Formula & Symmetry & Case & Method & Remark & Substitution energy [eV] \\
\hline
cubic Laves phase CaPt2 & - & In_Pt, 1 in 16 & AM05 & doubtful: it includes the strain energy of another functional's geometry & 0.4 \\
GaAl3In2N6 & #156 & Zn_Ga, 1 in 4 & DFT-PBE & - & 2.0 \\
SnGeSiN4 & #9 & In_Sn, 1 in 4 & PET-OMat-S+D3(BJ) (machine-learned potential) & - & 1.2 \\
Nb2WMoS8 & #187 & Br_S (site 1 of 4), 1 in 24 & PET-OMAD-S (machine-learned potential) & doubtful: it includes the strain energy of another functional's geometry & -0.3 \\
trigonal BaSi2 & P-3m1 & Sr substituting for Ba, 1 in 9 & DFT (LDA) & doubtful: it includes the strain energy of another functional's geometry & 0.1 \\
barium manganese arsenide (BaMn2As2) & #139 & Sr_Ba, 1 in 5 & DFT-PBEsol & - & 0.2 \\
CSi7 & #146 & P_Si (site 3 of 3), 1 in 28 & DFT-PBEsol & - & 0.2 \\
θ-aluminium oxide & #12 & Si_Al (6-fold site), 1 in 12 & DFT-PBEsol & - & 4.3 \\
cesium hexaiodotellurate (Cs2TeI6) & #225 & Sb_Te, 1 in 4 & DFT-r2SCAN & - & -0.4 \\
Al5P4As & #160 & Se_As, 1 in 4 & DFT-PBEsol & doubtful: it includes the strain energy of another functional's geometry & 0.1 \\
CaSnSiO5 & #15 & Ge_Si, 1 in 4 & MACE-MPA-0 (machine-learned potential) & - & 3.4 \\
Si6C5Ge & #8 & As_C (site 3 of 5), 1 in 15 & PET-OMat-S (machine-learned potential) & - & 1.3 \\
TaWS2Se2 & P-6m2 & Sb substituting for Se, 1 in 8 & r2SCAN+rVV10 & doubtful: it includes the strain energy of another functional's geometry & 2.3 \\
Sc8P3I3 & P-1 & Te substituting for I (site 1 of 2), 1 in 6 & DFT-PBE & - & -1.1 \\
Al2CS & #156 & Sn_Al (4-fold site), 1 in 18 & PET-OMat-S+D3(BJ) (machine-learned potential) & - & 2.8 \\
ruthenium oxide (RuO2) & #136 & Ir_Ru, 1 in 8 & DFT-PBE & doubtful: it includes the strain energy of another functional's geometry & 0.6 \\
SiGe5N8 & #6 & Al_Ge (site 3 of 5), 1 in 10 & AM05 & doubtful: it includes the strain energy of another functional's geometry & -0.9 \\
niobium disulphide (NbS2) & #194 & Ta_Nb, 1 in 8 & PET-OMat-S (machine-learned potential) & doubtful: it includes the strain energy of another functional's geometry & -0.1 \\
Sc2InN3 & #164 & Mg_In, 1 in 8 & SCAN & doubtful: it includes the strain energy of another functional's geometry & -1.3 \\
Al2Cu & #10 & Zn_Al (next to 8 Al and 4 Cu), 1 in 24 & DFT-PBE & doubtful: it includes the strain energy of another functional's geometry & -0.1 \\
Mg5Hg3 & P63/mcm & Ga substituting for Hg, 1 in 12 & MACE-MPA-0 (machine-learned potential) & - & 0.2 \\
LiAg2 & #164 & Ni_Ag, 1 in 18 & PET-OMat-S (machine-learned potential) & - & 0.7 \\
Ti2NbAl3 & P-3m1 & In substituting for Al (11-fold site), 1 in 18 & DFT-PBEsol & - & 0.5 \\
beta-antimony(III,V) oxide & - & Ge_Sb (4-fold site), 1 in 12 & PET-OMat-S (machine-learned potential) & - & 1.1 \\